DFT results

## monoclinic Nb2MoVO8 (Pm), uniaxial [100] strain of +1%
GGA-PBEsol results
N(E) within ~0.4 eV of E_F: 0.515 states/eV per atom
spin polarisation of the electronic states near the Fermi level: 17.95 %
maximum atom-resolved spin moment: 1.362 μ_B
energy relative to the unstrained structure: 0.473 meV per atom
tension-positive uniaxial stress: 1.486 GPa

## TaWMo2S8 (Pmm2), +2.4% uniaxial strain along [100]
PBE+D3(BJ) results
N(E) within ~0.4 eV of E_F: 0.216 states/eV per atom
energy relative to the unstrained structure: 6.258 meV per atom
tension-positive uniaxial stress: 4.712 GPa

## MoAl12 (Im-3), -1% uniaxial strain along [111]
GGA-PBEsol results
N(E) within ~0.4 eV of E_F: 0.318 states/eV per atom
energy relative to the unstrained structure: 0.674 meV per atom
tension-positive uniaxial stress: -1.325 GPa

## cubic BaPbFeBiO6 (F-43m), non-spin-polarized
GGA-PBEsol results
remark: doubtful
N(E) within ~0.4 eV of E_F: 0.850 states/eV per atom

## tetragonal TiRhCu2Al8 (P422)
RPBE results
N(E) within ~0.4 eV of E_F: 0.477 states/eV per atom

## Zr2AlN3 (I4/mmm)
GGA-PBEsol results
N(E) within ~0.4 eV of E_F: 0.175 states/eV per atom

## V5B2Si (I4/mcm), +3% uniaxial strain along [110], other dimensions held
r2SCAN meta-GGA results
N(E) within ~0.4 eV of E_F: 0.449 states/eV per atom
tension-positive uniaxial stress: 13.04 GPa

## HfTi4Se10 (P-3m1), -3.6% biaxial strain in the (0001) plane, other dimensions held
PBE+D3(BJ) results
N(E) within ~0.4 eV of E_F: 0.322 states/eV per atom
energy relative to the unstrained structure: 26.37 meV per atom
average of the two in-plane principal stresses (tension taken as positive): -5.725 GPa

## hexagonal VSeTe (P-6m2), P-6m2 atomic arrangement with 5% mixed pairs
PBE+D3(BJ) results
N(E) within ~0.4 eV of E_F: 0.562 states/eV per atom
spin polarisation of the electronic states near the Fermi level: -22.24 %
maximum atom-resolved spin moment: 0.918 μ_B
energy difference ΔE with respect to the P-6m2 arrangement having 30% dissimilar-atom pairs: -7.130 meV per atom

## rhombohedral Fe5CuSe6 (R-3), +0.5% (0001) biaxial strain
GGA-PBEsol results
N(E) within ~0.4 eV of E_F: 0.995 states/eV per atom
spin polarisation of the electronic states near the Fermi level: -37.52 %
maximum atom-resolved spin moment: 2.556 μ_B

## tetragonal W2MoO9 (P4/mmm)
GGA-PBEsol results
N(E) within ~0.4 eV of E_F: 0.225 states/eV per atom

## cubic NiMn2Te4 (Fd-3m)
DFT-LDA results
N(E) within ~0.4 eV of E_F: 0.736 states/eV per atom
spin polarisation of the electronic states near the Fermi level: -4.73 %
maximum atom-resolved spin moment: 3.062 μ_B